First-principles data

crystal	symmetry	case	method	remark	result	measured
cubic YB₆ (yttrium hexaboride)	Pm3̄m	uniaxial ε_[111] = +3%, ε⊥ = 0	r²SCAN	-	mean distance to the nearest neighbour 1.841 Å; shortest distance from B to its first shell of neighbours 1.647 Å; longest distance from B to its first shell of neighbours 1.759 Å	-
tetragonal KMnF₂Cl₂	P4/mmm	-	vdW-DF-cx	-	density of states within about 0.2 eV of the Fermi level 0.138 states/eV per atom; spin polarisation near the Fermi level 100 %; largest spin moment on one atom 3.675 μB	-
tetragonal Ba₅AgZn₄	P4/mmm	-	LDA	-	energy of formation -0.12 eV/atom	-
Hf3AuN	Pm-3m	+2% biaxial strain in the (110) plane	PBEsol	-	volume 16.9 Å³/atom	-
hexagonal Y₃Rh₂PtIn₃	P6̄2m	-	PBEsol	-	energy of formation -0.83 eV/atom	-
δ-tungsten carbide	-	+1.5% [112̄0] uniaxial strain	r²SCAN	-	mean transverse strain -0.339 %	-
wurtzite zinc selenide	P6₃mc	-3% [112̄0] uniaxial strain	HSE06	-	calculated smallest direct gap 2.269 eV; hole mass (harmonic mean over directions) 0.349 m_e; energy relative to the unstrained cell 5.339 meV/atom; uniaxial stress, positive in tension -2.474 GPa	unstrained ZnSe (wurtzite, P63mc): band gap = 2.8 eV (300 K, direct); unstrained ZnSe (zincblende, F-43m): hole mass = 0.6 m_e (300 K)
hexagonal Mn₆BGe₂	P6̄2m	+1.5% [112̄0] uniaxial strain	r²SCAN	-	density of states within about 0.2 eV of the Fermi level 0.477 states/eV per atom; spin polarisation near the Fermi level -39.98 %; largest spin moment on one atom 3.387 μB; energy relative to the unstrained cell 1.686 meV/atom; uniaxial stress, positive in tension 2.828 GPa	-
trigonal TaMoFe₄	P3̄m1	ε_biax = -1.2% in the (0001) plane	PBEsol	doubtful	density of states within about 0.4 eV of the Fermi level 1.255 states/eV per atom; spin polarisation near the Fermi level 6.00 %; largest spin moment on one atom 1.008 μB; energy relative to the unstrained cell 6.026 meV/atom; mean in-plane stress, positive in tension -6.743 GPa	-
trigonal YGaN₂	P3m1	-	AM05	-	mean electron mass 0.21 m_e	-
rhombohedral V₄WC₄N	R3̄m	-	PBEsol	-	volume 9.0 Å³/atom	-
hexagonal Ti₃Co₂Cu₃	P6̄2m	-	MACE-MPA-0 (machine-learned potential)	-	lowest optical phonon at the zone centre (negative if imaginary) 104.1 cm⁻¹	-